Computed values

Fm-3m VN(100) on Fm-3m KI(110) was studied in r2SCAN+rVV10 with HSE06 band edges (remark: this method failed a lab check: a barrier's change between two metals on one substrate), where its φBn equals 1.98 eV and its φBp equals 2.73 eV.